{"formula": "fluorinated m-HfO2(-111) slab with 18.3 F atoms per nm² of surface", "case": "surface Hf atom (bonded to 3 O and 4 F, and to O of the adsorbate; 2.1 Å below the adsorbate-free surface's top heavy atom) beside intact adsorbed CoCp(CO)2, at a coverage of 0.76/nm²", "xc": "r²SCAN on r²SCAN+rVV10 geometries", "remark": "the surface is metastable, as it has a lower form; a bond of the surface opens", "initial-state Bader charge of Hf (no core hole) [e]": 2.72}